compound & symmetry & theory & result \\
\hline
TaCo & R-3m & r²SCAN & average volume per atom 14.0 Å^3/atom \\
monoclinic ordered Hg$_{0.5}$Cd$_{0.5}$Se$_{0.5}$S$_{0.5}$ & Cc & HSE06 & computed VBM–CBM gap 0.92 eV \\